Computed values

formula & symmetry & method & average volume per atom [A^3/atom] \\
\hline
Ag₂CuNi₄Co₅ & Cm & MACE-MPA-0 (machine-learned potential) & 12 \\
TaNb₄ZrGe₄ & P4/m & GGA-PBEsol & 17 \\